{"formula": "GeH2I2", "sg": "Fmm2, No. 42", "xc": "r2SCAN+rVV10", "V/N [A^3/atom]": 26.4}
{"formula": "Li4TiSiO6", "sg": "Cm, No. 8", "xc": "r2SCAN", "crystallographic density Dx [g/cm^3]": 2.66, "energy relative to competing phases [meV atom⁻¹]": 38, "cohesive energy per atom [eV per atom]": 5.49}
{"formula": "cadmium phosphorus triselenide", "sg": "R-3, No. 148", "xc": "r2SCAN+rVV10 with independent particles and HSE06's gap, at 589 nm", "Δn at 589 nm (for hν < direct Eg)": 0.414, "sub-direct-gap refractive index n(589 nm)": 2.94}
{"formula": "lanthanum diarsenide", "sg": "P1, No. 1", "xc": "DD-r2SCANH with spin-orbit coupling", "minimum direct energy gap less the fundamental gap with the dielectric-dependent hybrid DD-r²SCANH [eV]": 0.14}
{"formula": "InI2Cl", "sg": "Cmcm", "xc": "r2SCAN+rVV10", "E_f [eV per atom]": -0.78}
{"formula": "Rb2NaScCl6", "sg": "Fm-3m, No. 225", "xc": "r2SCAN+rVV10", "total magnetic moment per atom [μB per atom]": 0.00}
{"formula": "Na6Ga19N18", "sg": "P3m1, No. 156", "xc": "r2SCAN", "lowest of the three principal plasma energies [eV]": 0.00, "solar absorptance of a flat surface [%]": 59, "localized surface plasmon resonance quality factor −ε1/ε2 at 633 nm": 0.28, "optical reflectivity at a wavelength of 633 nm [%]": 25, "daylight transmittance at a film thickness of 10 nm [%]": 90, "polarization contrast in reflectance at 633 nm [points]": 6}
{"formula": "Ca2Mg2Zn", "sg": "I4/mmm", "xc": "PBEsol", "total magnetic moment per atom [μB per atom]": 0.00}
{"formula": "SbBr3", "sg": "Pnma", "xc": "r2SCAN+D3, averaged at 300 K", "direction-averaged hole mass [m_0]": 1.902}
{"formula": "NaTlS", "sg": "P4/nmm", "xc": "r2SCAN+rVV10", "crystallographic density Dx [g/cm^3]": 5.79, "energy relative to competing phases [meV atom⁻¹]": 59, "cohesive energy per atom [eV per atom]": 2.97}
{"formula": "SbSBr", "sg": "Pnma", "lab value": "band gap = 2.22 eV (SbSI type)", "xc": "optB86b-vdW", "computed electronic band gap [eV]": 1.65}
{"formula": "Tl2CdSiSe4", "sg": "I-42m, No. 121", "xc": "r2SCAN+rVV10", "ε(0)": 21.1}
{"formula": "filled skutterudite LaRu4P12", "xc": "r2SCAN", "orientationally averaged coefficient of linear thermal expansion αL at room temperature from fully quasiharmonic r²SCAN calculations [ppm/°C]": 6.9, "magnitude of negative relative to positive mode contributions to the thermal expansion coefficient at room temperature (r2SCAN) [%]": 0.0}
{"formula": "PtBr2", "sg": "Pnnm", "xc": "r2SCAN+rVV10", "computed electronic band gap [eV]": 0.95}
{"formula": "ZnBe2S3", "sg": "Pmn2_1, No. 31", "case": "temperature: 300, bands: hse06, carriers: holes, doping: 19", "xc": "AMSET (r2SCAN's bands fitted to HSE06's, with spin-orbit coupling)", "μp at room temperature from AMSET [cm²/(V s)]": 96, "hole drift mobility along the second-best axis at room temperature from AMSET [cm²/(V s)]": 63, "relative contribution of polar optical phonons to hole scattering in the pure crystal at room temperature [%]": 85, "hole POP scattering rate at room temperature (undoped crystal) [per ps]": 24.4, "hole mobility at p = 10¹⁹ cm⁻³ and 300 K (AMSET) [cm²/(V s)]": 40, "σ (p = 10¹⁹ cm⁻³, 300 K, AMSET) [S/cm]": 63}
{"formula": "PbLaTe2I", "sg": "Pmm2", "xc": "HSE06+D3", "V/N [A^3/atom]": 35.6}